Calculated properties

r²SCAN+rVV10 run on polar orthorhombic (Pca21) Hf0.5Zr0.5O2, (101) film at +3% biaxial strain, one quasi-random Hf16Zr16O64 cell, uniform polarization reversal with oxygen crossing the cation planes, through Pbcm (remark: not checked against measurements) finished: switching barrier = 195.2 meV per formula unit, spontaneous polarization (half the charge switched along c) = 74.1 μC/cm², spontaneous polarization (normal to the film) = 52.0 μC/cm²
HSE06 on r²SCAN+rVV10 geometries run on Ca and Zr co-doped wurtzite AlN (8.33% and 8.33% of cation sites, respectively), (0001) film at +2% biaxial strain, one quasi-random Al40Ca4Zr4N48 cell, lowest unconstrained path found for polarization reversal in 48 formula units (remark: not checked against measurements) finished: switching barrier = 60.1 meV per formula unit
r2SCAN run on polar orthorhombic (Pca21) ZrO2 with Ti on 12.5% of the cation sites, (111) film at -2% biaxial strain, one quasi-random Zr28Ti4O64 cell, uniform polarization reversal with oxygen crossing the cation planes, through Pbcm (remark: not checked against measurements) finished: switching barrier = 96.5 meV per formula unit, energy of the reversed state relative to the start, with the dopants left in place = -6.0 meV per formula unit, spontaneous polarization (half the charge switched along c) = 68.8 μC/cm²
HSE06 on r²SCAN+rVV10 geometries run on wurtzite AlN with Y on 8.33% of the cation sites, (0001) film at +3% biaxial strain, one quasi-random Al44Y4N48 cell, uniform polarization reversal through the layered hexagonal structure (remark: not checked against measurements) finished: switching barrier = 204.5 meV per formula unit
r2SCAN run on polar orthorhombic (Pca21) Hf0.75Zr0.25O2 with Ba on 3.12% of the cation sites and compensating vacancies on 1.56% of the O sites, stress-free, one quasi-random Hf23Zr8BaO63 cell, uniform polarization reversal through the tetragonal structure (remark: not checked against measurements) finished: switching barrier = 73.4 meV per formula unit, energy of the reversed state relative to the start, with the dopants left in place = 49.0 meV per formula unit, spontaneous polarization (half the charge switched along c) = 46.8 μC/cm²
r2SCAN run on wz-ZnO with a cation-site Be concentration of 8.33%, (0001) film at -1% biaxial strain, one quasi-random Zn44Be4O48 cell, uniform polarization reversal through the layered hexagonal structure (remark: not checked against measurements) finished: switching barrier = 281.7 meV per formula unit, energy of the reversed state relative to the start, with the dopants left in place = 0.0 meV per formula unit, spontaneous polarization (half the charge switched along c) = 91.5 μC/cm²
r²SCAN+rVV10 run on wurtzite AlN with Mg on 25% of the cation sites and Zr on 25% of the cation sites, with the dopants filling whole columns along c, stress-free, Al24Mg12Zr12N48 cell, lowest unconstrained path found for polarization reversal in 48 formula units (remark: not checked against measurements) finished: switching barrier = 51.3 meV per formula unit
LDA run on Ca and Sn co-doped wurtzite AlN (8.33% and 8.33% of cation sites, respectively), stress-free, one quasi-random Al40Ca4Sn4N48 cell, uniform polarization reversal through the layered hexagonal structure (remark: not checked against measurements) finished: switching barrier = 201.5 meV per formula unit, energy of the reversed state relative to the start, with the dopants left in place = 5.5 meV per formula unit, spontaneous polarization (half the charge switched along c) = 128.2 μC/cm²
PBEsol run on Pca2_1 Hf0.5Zr0.5O2:(La,Ce) with 6.25% La and 3.12% Ce on the cation sublattice and 1.56% charge-compensating V_O on the O sublattice, stress-free, one quasi-random Zr15Hf14La2CeO63 cell, lowest unconstrained path found for polarization reversal in 32 formula units (remark: not checked against measurements) finished: switching barrier = 32.6 meV per formula unit
r2SCAN run on polar orthorhombic (Pca21) ZrO2 with Ga on 6.25% of the cation sites and compensating vacancies on 1.56% of the O sites, (111) film at +2% biaxial strain, one quasi-random Zr30Ga2O63 cell, uniform polarization reversal with oxygen crossing the cation planes, through Pbcm (remark: not checked against measurements) finished: switching barrier = 161.7 meV per formula unit, energy of the reversed state relative to the start, with the dopants left in place = 13.1 meV per formula unit, spontaneous polarization (half the charge switched along c) = 80.3 μC/cm²
HSE06 on r²SCAN+rVV10 geometries run on Zn and Ti co-doped wurtzite AlN (16.7% and 16.7% of cation sites, respectively), (0001) film at -2% biaxial strain, one quasi-random Al32Zn8Ti8N48 cell, uniform polarization reversal through the layered hexagonal structure (remark: not checked against measurements) finished: switching barrier = 481.7 meV per formula unit
LDA run on polar o-HfO2 co-doped on the cation sublattice with Sr (6.25%) and Mo (6.25%), stress-free, one quasi-random Hf28Sr2Mo2O64 cell, uniform polarization reversal with the polar and spacer layers swapping roles (remark: not checked against measurements) finished: switching barrier = 40.9 meV per formula unit, energy of the reversed state relative to the start, with the dopants left in place = -5.8 meV per formula unit, spontaneous polarization (half the charge switched along c) = 55.9 μC/cm²
HSE06 on r²SCAN+rVV10 geometries run on polar orthorhombic (Pca21) HfO2 with In on 6.25% of the cation sites and compensating vacancies on 1.56% of the O sites, (001) film at +2% biaxial strain, one quasi-random Hf30In2O63 cell, uniform polarization reversal with the polar and spacer layers swapping roles (remark: not checked against measurements; the path passes a structure below both polar states; may be too low, as this method's own top may lie elsewhere) finished: switching barrier = 13.8 meV per formula unit
PBEsol run on C/O co-substituted wurtzite-type Al0.75Sc0.25N with anion fractions x_C = 2.08% and x_O = 2.08%, stress-free, one quasi-random Al36Sc12CN46O cell, uniform polarization reversal through the layered hexagonal structure (remark: not checked against measurements) finished: switching barrier = 83.1 meV per formula unit, energy of the reversed state relative to the start, with the dopants left in place = 5.4 meV per formula unit, spontaneous polarization (half the charge switched along c) = 111.4 μC/cm²
LDA run on wurtzite AlN with Sr on 12.5% of the cation sites and Zr on 12.5% of the cation sites, stress-free, one quasi-random Al36Sr6Zr6N48 cell, uniform polarization reversal through the layered hexagonal structure (remark: not checked against measurements) finished: switching barrier = 167.4 meV per formula unit, energy of the reversed state relative to the start, with the dopants left in place = -15.2 meV per formula unit, spontaneous polarization (half the charge switched along c) = 118.5 μC/cm²
r²SCAN+rVV10 run on wurtzite-type AlN containing Zr at 6.25% of cation sites and charge-balancing cation vacancies at 2.08% of cation sites, (0001) film at -1% biaxial strain, one quasi-random Al44Zr3N48 cell, uniform polarization reversal through the layered hexagonal structure (remark: not checked against measurements) finished: switching barrier = 399.9 meV per formula unit, energy of the reversed state relative to the start, with the dopants left in place = 0.1 meV per formula unit, spontaneous polarization (half the charge switched along c) = 131.0 μC/cm²
r²SCAN+rVV10 run on ZrO2, polar orthorhombic Pca21 structure, O sublattice 1.56% vacant with no charge compensation, (111) film at 0% biaxial strain, Zr32O63 cell, uniform polarization reversal through the tetragonal structure (remark: not checked against measurements) finished: switching barrier = 41.5 meV per formula unit, energy of the reversed state relative to the start, with the dopants left in place = 0.1 meV per formula unit, spontaneous polarization (half the charge switched along c) = 54.6 μC/cm², spontaneous polarization (normal to the film) = 31.9 μC/cm²
PBEsol run on wz-GaN with a cation-site In concentration of 8.33%, (0001) film at 0% biaxial strain, one quasi-random Ga44In4N48 cell, uniform polarization reversal through the layered hexagonal structure (remark: not checked against measurements) finished: switching barrier = 542.1 meV per formula unit, energy of the reversed state relative to the start, with the dopants left in place = 0.0 meV per formula unit, spontaneous polarization (half the charge switched along c) = 131.1 μC/cm²
HSE06 on r²SCAN+rVV10 geometries run on Ca and Sn co-doped wurtzite GaN (8.33% and 8.33% of cation sites, respectively), stress-free, one quasi-random Ga40Ca4Sn4N48 cell, lowest unconstrained path found for polarization reversal in 48 formula units (remark: not checked against measurements) finished: switching barrier = 89.7 meV per formula unit
r2SCAN run on Zn and Si co-doped wurtzite AlN (16.7% and 16.7% of cation sites, respectively), (0001) film at +2% biaxial strain, one quasi-random Al32Zn8Si8N48 cell, uniform polarization reversal through the layered hexagonal structure (remark: not checked against measurements) finished: switching barrier = 388.3 meV per formula unit, energy of the reversed state relative to the start, with the dopants left in place = 0.0 meV per formula unit, spontaneous polarization (half the charge switched along c) = 129.3 μC/cm²
HSE06 on r²SCAN+rVV10 geometries run on polar orthorhombic (Pca21) Hf0.5Zr0.5O2 with Be on 3.12% of the cation sites and compensating vacancies on 1.56% of the O sites, (001) film at +2% biaxial strain, one quasi-random Zr16Hf15BeO63 cell, uniform polarization reversal with oxygen crossing the cation planes, through Pbcm (remark: not checked against measurements) finished: switching barrier = 182.9 meV per formula unit
LDA run on polar orthorhombic (Pca21) Hf0.5Zr0.5O2 with Eu on 12.5% of the cation sites and compensating vacancies on 3.12% of the O sites, stress-free, one quasi-random Hf14Zr14Eu4O62 cell, lowest unconstrained path found for polarization reversal in 32 formula units (remark: not checked against measurements) finished: switching barrier = 68.5 meV per formula unit
r²SCAN+rVV10 run on polar o-ZrO2 co-doped on the cation sublattice with La (3.12%) and V (3.12%), stress-free, one quasi-random Zr30LaVO64 cell, uniform polarization reversal through the tetragonal structure (remark: not checked against measurements) finished: switching barrier = 19.9 meV per formula unit, energy of the reversed state relative to the start, with the dopants left in place = -9.6 meV per formula unit, spontaneous polarization (half the charge switched along c) = 47.3 μC/cm²
PBEsol run on Sr and Ti co-doped wurtzite AlN (8.33% and 8.33% of cation sites, respectively), stress-free, one quasi-random Al40Sr4Ti4N48 cell, lowest unconstrained path found for polarization reversal in 48 formula units (remark: not checked against measurements) finished: switching barrier = 70.7 meV per formula unit
HSE06 on r²SCAN+rVV10 geometries run on polar orthorhombic (Pca21) Hf0.5Zr0.5O2 with Sc on 6.25% of the cation sites and W on 3.12% of the cation sites, stress-free, one quasi-random Zr15Hf14Sc2WO64 cell, uniform polarization reversal through the tetragonal structure (remark: not checked against measurements) finished: switching barrier = 58.0 meV per formula unit
r²SCAN+rVV10 run on polar orthorhombic (Pca21) HfO2 with Li on 6.25% of the cation sites and compensating vacancies on 4.69% of the O sites, stress-free, one quasi-random Hf30Li2O61 cell, uniform polarization reversal through the tetragonal structure (remark: not checked against measurements; the tetragonal structure is distorted) finished: switching barrier = 24.5 meV per formula unit, energy of the reversed state relative to the start, with the dopants left in place = 7.3 meV per formula unit, spontaneous polarization (half the charge switched along c) = 40.1 μC/cm²
LDA run on wurtzite AlN with Ca on 16.7% of the cation sites and Zr on 16.7% of the cation sites, (0001) film at -3% biaxial strain, one quasi-random Al32Ca8Zr8N48 cell, uniform polarization reversal through the layered hexagonal structure (remark: not checked against measurements; the saddle didn't fully converge) finished: switching barrier = 439.8 meV per formula unit
r2SCAN run on wz-BeO with a cation-site Mg concentration of 4.17%, stress-free, one quasi-random Be46Mg2O48 cell, lowest unconstrained path found for polarization reversal in 48 formula units (remark: not checked against measurements) finished: switching barrier = 48.6 meV per formula unit
r²SCAN+rVV10 run on polar orthorhombic (Pca21) Hf0.5Zr0.5O2 with Lu on 6.25% of the cation sites and compensating vacancies on 1.56% of the O sites, (111) film at 0% biaxial strain, one quasi-random Hf15Zr15Lu2O63 cell, uniform polarization reversal through the tetragonal structure (remark: not checked against measurements; probably an upper bound) finished: switching barrier = 47.7 meV per formula unit
r²SCAN+rVV10 run on polar orthorhombic (Pca21) Hf0.75Zr0.25O2 with Sc on 12.5% of the cation sites and compensating vacancies on 3.12% of the O sites, stress-free, one quasi-random Hf21Zr7Sc4O62 cell, uniform polarization reversal with oxygen crossing the cation planes, through Pbcm (remark: not checked against measurements) finished: switching barrier = 185.9 meV per formula unit, energy of the reversed state relative to the start, with the dopants left in place = 14.8 meV per formula unit, spontaneous polarization (half the charge switched along c) = 72.9 μC/cm²
PBEsol run on polar o-HfO2 co-doped on the cation sublattice with Y (12.5%) and Mo (6.25%), stress-free, one quasi-random Hf26Y4Mo2O64 cell, uniform polarization reversal with the polar and spacer layers swapping roles (remark: not checked against measurements; another path to the same state is lower) finished: switching barrier = 69.5 meV per formula unit
PBEsol run on Zn and Hf co-doped wurtzite Al0.75Sc0.25N (4.17% and 4.17% of cation sites, respectively), stress-free, one quasi-random Al32Sc12Hf2Zn2N48 cell, lowest unconstrained path found for polarization reversal in 48 formula units (remark: not checked against measurements) finished: switching barrier = 64.7 meV per formula unit